Calculated properties

Task: estimate the r²SCAN+rVV10 result for an α-In2Se3-type monolayer of Ga2Se3 (at +1% biaxial strain, uniform polarization reversal at fixed lattice, starting with the fourfold metal below and sixfold above, s is the path length over all atoms) (remark: not checked against measurements).
Answer: energy relative to the start at s = 1.99 Å 19.5 meV per 5-atom cell and energy relative to the start at s = 2.33 Å 16.6 meV per 5-atom cell